First-principles data

h-boron nitride, C–Be defect pair (C_N–Be_B), at the measured lattice, charge +1, spin 1/2, about Cs symmetry, nucleus: N with 3 B at 1.44 to 1.45 Å, 2.49 Å from the atom with the most spin, mean of 2 alike
functional: HSE06 hybrid DFT
nitrogen-14 hyperfine interaction tensor eigenvalue closest to zero: 1.72 MHz
¹⁴N HFC principal value Aii (second largest in magnitude): 2.16 MHz
largest-magnitude principal value of the ¹⁴N hyperfine tensor: 8.16 MHz
part of the ¹⁴N hyperfine constant a_iso due to core-electron spin polarization: -2.09 MHz

the reaction CoH(PF3)4* → Co(PF3)4* + H* on Co/Si-terminated CoSi(100) precovered with 5.1 CH3 per nm², 1.56 nm² cell
functional: RPBE//rev-vdW-DF2
remark: the barrier may be too high, as the path starts above the reactants' lowest state
apparent activation barrier, referenced to the gas-phase reactant: 2.06 eV